formula; system; method; remark; absolute difference in E_vac between the top and bottom surfaces [eV]
t-HfO2 (101) slab in vacuum (P42/nmc, 5 cation layers); orientation given for a 3.6 × 3.6 × 5.2 Å bulk cell, each surface carrying 1 adsorbed NH3 per 45 Å²; r²SCAN on r²SCAN+rVV10 geometries; "not checked against measurements; it may have no barrier to the lower form; sensitive to the arrangement of H; only metastable"; 0.00
a free-standing (101) film of 5 cation layers cut from tetragonal (P42/nmc) ZrO2; indexed on a 3.6 × 3.6 × 5.2 Å cell, with 4 H2O taken up on each face per 45 Å² cell; LDA on r²SCAN+rVV10 geometries; "not checked against measurements; sensitive to the arrangement of H"; 0.00